DFT results

hybrid DFT (HSE06) run on RbZnInAs2 (C2/m), Cu substituting for Zn, 1 in 6 (remark: doubtful) finished: substitution energy = 0.97 eV
hybrid DFT (HSE06) run on yttrium bismuth oxide (Y2BiO2) (I4/mmm, tetragonal), Ta replacing Bi (TaBi), 1 of 5 replaced finished: substitution energy = 4.64 eV
PET-OMat-S (machine-learned potential) run on Sn2Si5C6Ge (R3m, rhombohedral), N replacing C (NC) (site 4 of 6), 1 of 18 replaced finished: substitution energy = 0.08 eV
DFT (LDA) run on Y2C3N6 (C2/m), Se substituting for N (site 3 of 3), 1 in 18 (remark: doubtful: it includes the strain energy of another functional's geometry) finished: substitution energy = 4.35 eV
hybrid DFT (HSE06) run on barium strontium rhodium oxide (BaSr2RhO5) (Immm, orthorhombic), In replacing Rh (InRh), 1 of 4 replaced (remark: doubtful: it includes the strain energy of another functional's geometry) finished: substitution energy = -0.70 eV
rVV10 run on Hf4ZrS5Se5 (Cm, monoclinic), P replacing Se (PSe) (site 5 of 5), 1 of 10 replaced finished: substitution energy = 1.92 eV
PET-OMat-S (machine-learned potential) run on YB4 (P4/mbm), Ta substituting for Y, 1 in 8 finished: substitution energy = 3.68 eV
optB86b-vdW run on tantalum niobium carbide (Ta4Nb2C3) (P3m1, trigonal), P replacing C (PC) (site 1 of 3), 1 of 12 replaced (remark: doubtful: it includes the strain energy of another functional's geometry) finished: substitution energy = 2.09 eV
r²SCAN+rVV10 run on Al5Sb3Te3 (Pm, monoclinic), P replacing Te (PTe) (2-fold site), 1 of 9 replaced finished: substitution energy = 1.31 eV
hybrid DFT (HSE06) run on thortveitite-type In2Si2O7, Ag replacing In (AgIn), 1 of 6 replaced finished: substitution energy = 6.22 eV
revTPSS run on intermetallic AuAg2 (P-62m, hexagonal), Pd replacing Au (PdAu) (site 1 of 2), 1 of 9 replaced (remark: doubtful: it includes the strain energy of another functional's geometry) finished: substitution energy = -0.10 eV
DFT (r2SCAN) run on GeSbTe3, Se replacing Sb (SeSb) in a sheet, 1 of 8 replaced finished: substitution energy = 0.91 eV